the Σ3 (111)[1-10] symmetric tilt grain boundary in L12 Al3Sc, pulled along its normal at 0 K with the lateral lattice held, 40-site bicrystal 5.8 Å across at its narrowest with boundaries 12 Å apart by DFT (PBEsol) (remark: not checked against measurements; too small to tell from the scatter between runs) → Δσ_ideal/σ_ideal,bulk with the bulk reference loaded the same way in its primitive cell -8.8 %
Σ3 (111)/[1-10] symmetric tilt boundary in face-centred cubic Ag, loaded in tension along the interface normal at 0 K, lateral lattice parameters held fixed, 12-site bicrystal, 2.9 Å narrowest in-plane repeat, 14 Å between GBs by r2SCAN meta-GGA (remark: not checked against measurements; too small to tell from the scatter between runs) → Δσ_ideal/σ_ideal,bulk with the bulk reference loaded the same way in its primitive cell 0.6 %
Σ3 (111)[1-10] symmetric tilt grain boundary in fluorite NiSi2, loaded in tension along the interface normal at 0 K, lateral lattice parameters held fixed, 30-site bicrystal, 3.8 Å narrowest in-plane repeat, 16 Å between GBs by r2SCAN meta-GGA (remark: not checked against measurements) → Δσ_ideal/σ_ideal,bulk with the bulk reference loaded the same way in its primitive cell -50.8 %